(0 1 0)-oriented monoclinic ThZrTiO₆ surface in #8, 7.8 Å thick | HSE | mean distance to the nearest neighbour: 1.945 Å | distance between the film's outermost nuclei: 6.317 Å | shortest distance between two atoms: 1.729 Å
(1 0 1)-oriented tetragonal PrAgSb₂ surface in #129, 4.0 Å thick | GGA-PBEsol | mean distance to the nearest neighbour: 2.896 Å | distance between the film's outermost nuclei: 3.711 Å | shortest distance between two atoms: 2.758 Å
DyTiGe, slab cut parallel to the (001) plane, thickness ~8 Å, Lu replacing the outermost Dy atoms | GGA-PBEsol | mean distance to the nearest neighbour: 2.802 Å | height between the outermost atoms: 4.898 Å | distance from a replaced site to the nearest atom of the rest of the film: 2.892 Å
(101̄0)-oriented hexagonal Cu₅Si surface in #189, 7.6 Å thick | r²SCAN | mean distance to the nearest neighbour: 2.419 Å | distance between the film's outermost nuclei: 6.178 Å | shortest distance between two atoms: 2.375 Å
Mg6Ga2N in Fm-3m, (111) surface, 14.9 Å film | r²SCAN | mean distance to the nearest neighbour: 2.319 Å | distance between the film's outermost nuclei: 12.59 Å | shortest distance between two atoms: 2.115 Å
IrCo3Ni in R3m, (11-20) surface, 3.8 Å film | GGA-PBEsol | mean distance to the nearest neighbour: 2.328 Å | distance between the film's outermost nuclei: 2.479 Å | shortest distance between two atoms: 2.209 Å
(1 1 0)-oriented B2 ZrCo surface, 6.7 Å thick | r²SCAN (remark: not the ground state) | mean distance to the nearest neighbour: 2.689 Å | distance between the film's outermost nuclei: 4.599 Å | shortest distance between two atoms: 2.592 Å
NdCuSi in P63/mmc, (11-20) surface, 4.1 Å film | GGA-PBEsol | mean distance to the nearest neighbour: 2.502 Å | distance between the film's outermost nuclei: 2.038 Å | shortest distance between two atoms: 2.307 Å
(0001)-oriented rhombohedral La₂Pd₆P surface in #166, 11.3 Å thick | r²SCAN | mean distance to the nearest neighbour: 2.508 Å | distance between the film's outermost nuclei: 8.771 Å | shortest distance between two atoms: 2.380 Å
Po in Pm-3m, (110) surface, 11.7 Å film | r²SCAN | mean distance to the nearest neighbour: 3.252 Å | distance between the film's outermost nuclei: 9.163 Å | shortest distance between two atoms: 3.231 Å
Y6Al2N in Fm-3m, (111) surface, 21.9 Å film | r²SCAN | mean distance to the nearest neighbour: 2.577 Å | distance between the film's outermost nuclei: 19.54 Å | shortest distance between two atoms: 2.336 Å
(1 1 0)-oriented tetragonal FeNi₅ surface in #123, 5.2 Å thick | r²SCAN | mean distance to the nearest neighbour: 2.429 Å | distance between the film's outermost nuclei: 3.707 Å | shortest distance between two atoms: 2.414 Å